formula  case  method  remark  average adsorption energy per N atom relative to NH3(g) − 3/2 H2(g), negative if exothermic [eV]
a layer of atomic N on the Ru(10-10) surface  4.3 N atoms/nm²  rev-vdW-DF2  this method missed its lab check on pure metals  0.13